Computed values

regular Si-N bond at the nitrogen-treated SiO2/4H-SiC interface, polar faces, 1.6 Å into the amorphous SiO2 from interface 1, the Si face, (0001), of 4H-SiC against nitrided SiO2, total charge 0, reaction: Si-N + H2 → Si-H + H-N by r2SCAN + transition-state theory with a kT/h prefactor (remark: one path at one site in one model; may include a change elsewhere in the stack; not checked against measurements) => lg(kf/s⁻¹), ZPE-corrected, at 125 °C -16.2, lg(kf/s⁻¹), ZPE-corrected, at 400 °C -4.1, log10 of the reverse-reaction rate per second with zero-point vibrational energy correction, 125 °C -1.9, log10 of the reverse-reaction rate per second with zero-point vibrational energy correction, 400 °C 4.4